Computed values

crystal	system	method	remark	result
hydroxylated (0001) surface of α-Al2O3 at a bridging OH coverage of 15.3 nm⁻²	band of the bend of OH bonded to two Al (the 2nd highest in wavenumber of 3 such; one mode per cell) at the reacting site after the step O-H* + SiPh(OMe)3 → O-SiPh(OMe)2* + MeOH, 1.4 nm² cell	r²SCAN+rVV10	such values missed their lab check in r2SCAN+rVV10; the product may have lower forms	harmonic frequency 896 cm⁻¹
α-cristobalite SiO2(101) slab bearing 4.9 single silanols (≡Si-OH) per square nanometer of surface	band of the symmetric Si-C stretch of CH3 bonded to Si (mixed with the symmetric Si-O stretch of O bonded to two Si; one mode per cell) at the reacting site before the step O-SiMe3* + SiH2(NEt2)2 → O-SiH2(NEt2)* + SiMe3(NEt2) (earlier: SiMe3(NMe2) binds at O-H and loses NMe2 as HNMe2), 1.6 nm² cell	r²SCAN+rVV10	such values missed their lab check in r2SCAN+rVV10; less sure, as it couples to atoms that were held	harmonic frequency 600 cm⁻¹; harmonic band position after H → D exchange 545 cm⁻¹
β-Si3N4(0001) covered with NH2 (6.0 nm⁻²) and NH (6.0 nm⁻²)	band of the skeletal bend at CH bonded to two C and Ru (mixed with the bend of CH bonded to two C and Ru; skeletal bend at Ru bonded to five C and N; the higher in wavenumber of 2 such; 2 modes per cell) at the reacting site after the step N-H* + RuCp2 → N-Ru(C5H5)* + CpH, 1.5 nm² cell	r²SCAN+rVV10	such values missed their lab check in r2SCAN+rVV10; the product may have lower forms	intensity-weighted harmonic frequency ΣI_iω_i/ΣI_i 822 cm⁻¹
amorphous InGaZnO4 slab bearing 6.9 OH per square nanometer of surface	band of the antisymmetric C-H stretch of CH3 bonded to C (4 modes per cell) at the reacting site before the step O-AlMe(OiPr)* + H2O → O-Al(OH)(OiPr)* + CH4 (earlier: AlMe2(OiPr) monomer binds at O-H and loses Me as CH4), 1.2 nm² cell	DFT-PBEsol	such values missed their lab check in r2SCAN+rVV10; one small patch, and a learned potential made the glass	intensity-weighted harmonic frequency ΣI_iω_i/ΣI_i 3029 cm⁻¹
bare Ru(0001) surface	band of the rock of CH3 bonded to N (mixed with the antisymmetric N-C stretch of CH3 bonded to N; the 3rd highest in wavenumber of 3 such; 2 modes per cell) at the reacting site before the step SiMe3* → SiMe2* + Me* (earlier: SiMe3(NMe2) dissociates at its bond to NMe2), 1.0 nm² cell	DFT-PBEsol	such values missed their lab check in r2SCAN+rVV10	intensity-weighted harmonic frequency ΣI_iω_i/ΣI_i 1013 cm⁻¹
aminated monoclinic HfO2(001) with 3.8 bridging NH2 and 3.8 bridging OH per square nanometre	band of the wag of NH2 bonded to two Hf (mixed with the twist of NH2 bonded to two Hf; 2 modes per cell) at the reacting site before the step N-H* + MoO2Cl2 → N-MoO2Cl* + HCl, 1.1 nm² cell	rev-vdW-DF2	such values missed their lab check in r2SCAN+rVV10	intensity-weighted harmonic frequency ΣI_iω_i/ΣI_i 710 cm⁻¹
clean Si(001)-2×1	band of the Si-H stretch of SiH bonded to B, C and two Si (one mode per cell) at the reacting site after the step BH3(g) → BH2* + H* (at the two atoms of one dimer (bare Si and bare C)), 2.4 nm² cell	rev-vdW-DF2	the product may have lower forms	harmonic frequency 2020 cm⁻¹